Computed values

[r²SCAN] orthorhombic AuIrLa3 [#63] (remark: elastically unstable): C11 = 89.3 GPa, C12 = 48.0 GPa, C13 = 39.4 GPa, C22 = 59.1 GPa, C23 = 40.5 GPa, C33 = 84.5 GPa
[HSE06] orthorhombic InBePO4 [#33]: theoretical energy gap = 3.2 eV